Simulation summary

monoclinic Sr2VBr6 (C2/m), temperature: 300
functional: Boltzmann equation in r2SCAN+U+rVV10
phonon thermal conductivity anisotropy factor at room temperature (most over least conductive direction, vdW-corrected r2SCAN+U): 2.6
frequency-normalised mean phonon broadening at room temperature in r2SCAN+U with van der Waals interactions: 2.5 %
coherence fraction κ_C/κ_L at room temperature (r2SCAN+U, BTE): 6.00 %